Simulation summary

| crystal | system | theory | remark | result |
|---|---|---|---|---|
| a-InGaO (In:Ga = 1:1) | O atom (neighbours In at 2.14 Å (which has 5 O), In at 2.19 Å (6 O), In at 2.23 Å (6 O), In at 2.26 Å (6 O); 2.36 Å from the defect) at an O vacancy (charge +2; the missing O was bonded to 2 In and 1 Ga; nearest metals In at 2.1 Å, Ga at 2.5 Å, In at 2.6 Å, In at 3.2 Å and In at 3.3 Å), broadening = 1 eV, energy calibrated to expt. ZnO peak | r2SCAN with a full core hole | not checked against measurements; a learned potential made the glass; includes a lasting rearrangement of the glass | O K-edge XAS peak cross-section (1st of 3 peaks) 1.43 Mb; O K-edge XAS intensity at the top of peak 2 of 3 (as a cross section) 0.70 Mb; peak absorption cross section σ$_{peak}$ at the oxygen K edge (3rd peak out of 3) 0.60 Mb |
| reduced-density amorphous InGaZnO$_{4}$ (ρ = 5.53 g cm⁻³) | O atom (neighbours In at 2.08 Å (which has 4 O), In at 2.18 Å (5 O), In at 2.28 Å (6 O), In at 2.33 Å (5 O); 2.65 Å from the defect) at an O vacancy (charge +2; the missing O was bonded to 3 In and 1 Ga; nearest metals In at 1.7 Å, Ga at 2.5 Å, In at 2.5 Å, In at 2.6 Å and Zn at 3.0 Å), broadening = 1 eV, energy calibrated to expt. ZnO peak | r2SCAN with half a core hole | not checked against measurements; a learned potential made the glass; includes a lasting rearrangement of the glass | O K-edge XAS peak cross-section (1st of 4 peaks) 1.02 Mb; O K-edge XAS intensity at the top of peak 2 of 4 (as a cross section) 0.87 Mb; peak absorption cross section σ$_{peak}$ at the oxygen K edge (3rd peak out of 4) 0.96 Mb; O K-edge NEXAFS peak height (absolute cross section, 4th of 4 peaks) 0.40 Mb |
| a-InZnO (In:Zn = 1:3) | O atom (neighbours Zn at 1.95 Å (which has 4 O), Zn at 2.12 Å (4 O), In at 2.13 Å (5 O), In at 2.15 Å (5 O)), sample 3, generated by quenching, no defect introduced, smeared by 1 eV, energy axis anchored to the peak position measured for ZnO | r2SCAN with a full core hole | not checked against measurements; a learned potential made the glass | O K-edge XAS peak cross-section (1st of 3 peaks) 0.78 Mb; O K-edge XAS intensity at the top of peak 2 of 3 (as a cross section) 0.92 Mb; peak absorption cross section σ$_{peak}$ at the oxygen K edge (3rd peak out of 3) 0.98 Mb |
| amorphous In-Ga-Zn oxide (In:Ga:Zn = 4:2:3) | O atom (neighbours Zn at 2.02 Å (which has 5 O), Zn at 2.04 Å (4 O), In at 2.17 Å (6 O), In at 2.21 Å (5 O)), defect-free, quenched sample 3, 1 eV broadening, energy scale calibrated to ZnO's measured peak | LAK with a full core hole on r2SCAN geometries | not checked against measurements; a learned potential made the glass | O K-edge XAS peak cross-section (1st of 4 peaks) 1.22 Mb; O K-edge XAS intensity at the top of peak 2 of 4 (as a cross section) 0.68 Mb; peak absorption cross section σ$_{peak}$ at the oxygen K edge (3rd peak out of 4) 0.57 Mb; O K-edge NEXAFS peak height (absolute cross section, 4th of 4 peaks) 0.56 Mb |
| a-InGaZnO (In:Ga:Zn = 2:1:1) | O atom (neighbours Zn at 1.93 Å (which has 4 O), In at 2.09 Å (4 O), In at 2.29 Å (5 O), Zn at 2.42 Å (5 O); 2.71 Å from the defect) at an O vacancy (charge +2; the missing O was bonded to 2 In and 1 Ga; nearest metals In at 2.2 Å, Ga at 2.7 Å, Zn at 2.7 Å, In at 2.7 Å and Zn at 3.0 Å), broadening = 1 eV, energy calibrated to expt. ZnO peak | LAK with a full core hole on r2SCAN geometries | not checked against measurements; a learned potential made the glass | O K-edge XAS peak cross-section (1st of 7 peaks) 0.29 Mb; O K-edge XAS intensity at the top of peak 2 of 7 (as a cross section) 0.73 Mb; peak absorption cross section σ$_{peak}$ at the oxygen K edge (3rd peak out of 7) 0.87 Mb; O K-edge NEXAFS peak height (absolute cross section, 4th of 7 peaks) 0.70 Mb; O K-edge NEXAFS peak height (absolute cross section, 5th of 7 peaks) 0.50 Mb; O K-edge NEXAFS peak height (absolute cross section, 6th of 7 peaks) 0.51 Mb |
| a-InZnO (In:Zn = 1:1) | O atom (neighbours Zn at 1.98 Å (which has 4 O), Zn at 1.99 Å (4 O), In at 2.12 Å (6 O), In at 2.38 Å (6 O)), sample 3, generated by quenching, no defect introduced, smeared by 1 eV, energy axis anchored to the peak position measured for ZnO | r2SCAN with half a core hole | not checked against measurements; a learned potential made the glass | O K-edge XAS peak cross-section (1st of 2 peaks) 1.32 Mb; O K-edge XAS intensity at the top of peak 2 of 2 (as a cross section) 0.86 Mb |
| a-InGaZnO (In:Ga:Zn = 5:1:3) | O atom (of a hydroxyl; neighbours In at 2.16 Å (which has 6 O), In at 2.17 Å (6 O), In at 2.38 Å (5 O); H at 1.003 Å; 1.0 Å from the defect) at interstitial H (charge +1; as a hydroxyl; nearest metals Zn at 2.4 Å, In at 2.7 Å, In at 2.9 Å, In at 2.9 Å and In at 2.9 Å), broadening = 1 eV, energy calibrated to expt. ZnO peak | r2SCAN with half a core hole | not checked against measurements; a learned potential made the glass; includes a lasting rearrangement of the glass | O K-edge XAS peak cross-section (1st of 3 peaks) 0.79 Mb; O K-edge XAS intensity at the top of peak 2 of 3 (as a cross section) 1.45 Mb; peak absorption cross section σ$_{peak}$ at the oxygen K edge (3rd peak out of 3) 0.55 Mb |
| a-InGaO (In:Ga = 3:1) | O atom (neighbours In at 2.11 Å (which has 6 O), In at 2.12 Å (5 O), In at 2.25 Å (5 O), In at 2.26 Å (6 O)), sample 1, generated by quenching, no defect introduced, smeared by 1 eV, energy axis anchored to the peak position measured for ZnO | LAK with a full core hole on r2SCAN geometries | not checked against measurements; a learned potential made the glass | O K-edge XAS peak cross-section (1st of 4 peaks) 1.13 Mb; O K-edge XAS intensity at the top of peak 2 of 4 (as a cross section) 0.56 Mb; peak absorption cross section σ$_{peak}$ at the oxygen K edge (3rd peak out of 4) 0.59 Mb; O K-edge NEXAFS peak height (absolute cross section, 4th of 4 peaks) 0.36 Mb |
| a-InGaZnO (In:Ga:Zn = 1:2:1) | O atom (neighbours Ga at 1.86 Å (which has 4 O), Zn at 1.97 Å (4 O), Ga at 2.14 Å (5 O), In at 2.37 Å (6 O)), sample 3, generated by quenching, no defect introduced, smeared by 1 eV, energy axis anchored to the peak position measured for ZnO | r2SCAN with a full core hole | not checked against measurements; a learned potential made the glass | O K-edge XAS peak cross-section (1st of 4 peaks) 0.90 Mb; O K-edge XAS intensity at the top of peak 2 of 4 (as a cross section) 0.97 Mb; peak absorption cross section σ$_{peak}$ at the oxygen K edge (3rd peak out of 4) 0.82 Mb; O K-edge NEXAFS peak height (absolute cross section, 4th of 4 peaks) 0.36 Mb |
| a-InGaZnO (In:Ga:Zn = 1:1:4) | O atom (neighbours Zn at 2.01 Å (which has 4 O), Zn at 2.02 Å (4 O), Zn at 2.05 Å (4 O), Zn at 2.07 Å (4 O); 1.93 Å from the defect) at an O vacancy (charge +2; the missing O was bonded to 4 Zn; nearest metals Zn at 2.0 Å, Zn at 2.1 Å, Zn at 2.2 Å, Zn at 2.8 Å and Zn at 3.3 Å), broadening = 1 eV, energy calibrated to expt. ZnO peak | r2SCAN with half a core hole | not checked against measurements; a learned potential made the glass | O K-edge XAS peak cross-section (1st of 3 peaks) 1.40 Mb; O K-edge XAS intensity at the top of peak 2 of 3 (as a cross section) 0.72 Mb; peak absorption cross section σ$_{peak}$ at the oxygen K edge (3rd peak out of 3) 0.68 Mb |
| amorphous In$_{2}$O$_{3}$ | O atom (neighbours In at 2.08 Å (which has 5 O), In at 2.15 Å (5 O), In at 2.22 Å (5 O)), sample 3, generated by quenching, no defect introduced, smeared by 1 eV, energy axis anchored to the peak position measured for ZnO | r2SCAN with half a core hole | not checked against measurements; a learned potential made the glass | O K-edge XAS peak cross-section (1st of 3 peaks) 1.16 Mb; O K-edge XAS intensity at the top of peak 2 of 3 (as a cross section) 0.88 Mb; peak absorption cross section σ$_{peak}$ at the oxygen K edge (3rd peak out of 3) 0.48 Mb |
| amorphous In-Ga-Zn oxide (In:Ga:Zn = 1:3:2) | O atom (neighbours Ga at 1.86 Å (which has 4 O), Ga at 1.87 Å (4 O), Zn at 2.16 Å (4 O), Zn at 2.33 Å (4 O)), defect-free, quenched sample 2, rearranged to a lower form, 1 eV broadening, energy scale calibrated to ZnO's measured peak | r2SCAN with half a core hole | not checked against measurements; a learned potential made the glass | O K-edge XAS peak cross-section (1st of 3 peaks) 1.12 Mb; O K-edge XAS intensity at the top of peak 2 of 3 (as a cross section) 1.47 Mb; peak absorption cross section σ$_{peak}$ at the oxygen K edge (3rd peak out of 3) 0.46 Mb |
| a-InGaZnO (In:Ga:Zn = 3:1:1) | O atom (neighbours Ga at 2.05 Å (which has 5 O), Zn at 2.05 Å (4 O), In at 2.11 Å (5 O), In at 2.12 Å (5 O)), sample 3, generated by quenching, no defect introduced, smeared by 1 eV, energy axis anchored to the peak position measured for ZnO | r2SCAN with a full core hole | not checked against measurements; a learned potential made the glass | O K-edge XAS peak cross-section (1st of 3 peaks) 0.93 Mb; O K-edge XAS intensity at the top of peak 2 of 3 (as a cross section) 0.95 Mb; peak absorption cross section σ$_{peak}$ at the oxygen K edge (3rd peak out of 3) 0.31 Mb |
| amorphous In-Ga-Zn oxide (In:Ga:Zn = 1:3:6) | O atom (neighbours Ga at 1.87 Å (which has 4 O), Zn at 1.97 Å (4 O), Zn at 1.97 Å (4 O), Zn at 2.25 Å (5 O)), defect-free, quenched sample 2, 1 eV broadening, energy scale calibrated to ZnO's measured peak | r2SCAN with half a core hole | not checked against measurements; a learned potential made the glass | O K-edge XAS peak cross-section (1st of 3 peaks) 1.15 Mb; O K-edge XAS intensity at the top of peak 2 of 3 (as a cross section) 1.00 Mb; peak absorption cross section σ$_{peak}$ at the oxygen K edge (3rd peak out of 3) 0.78 Mb |
| a-InGaZnO (In:Ga:Zn = 2:2:1) | O atom (neighbours In at 2.02 Å (which has 5 O), In at 2.06 Å (5 O), In at 2.32 Å (6 O)), sample 3, generated by quenching, no defect introduced, smeared by 1 eV, energy axis anchored to the peak position measured for ZnO | r2SCAN with a full core hole | not checked against measurements; a learned potential made the glass | O K-edge XAS peak cross-section (1st of 2 peaks) 1.04 Mb; O K-edge XAS intensity at the top of peak 2 of 2 (as a cross section) 0.55 Mb |
| amorphous Ga$_{2}$O$_{3}$ | O atom (neighbours Ga at 1.87 Å (which has 4 O), Ga at 1.89 Å (5 O), Ga at 2.07 Å (6 O), Ga at 2.32 Å (5 O)), sample 4, generated by quenching, no defect introduced, smeared by 1 eV, energy axis anchored to the peak position measured for ZnO | r2SCAN with a full core hole | not checked against measurements; a learned potential made the glass | O K-edge XAS peak cross-section (1st of 3 peaks) 1.30 Mb; O K-edge XAS intensity at the top of peak 2 of 3 (as a cross section) 0.82 Mb; peak absorption cross section σ$_{peak}$ at the oxygen K edge (3rd peak out of 3) 0.87 Mb |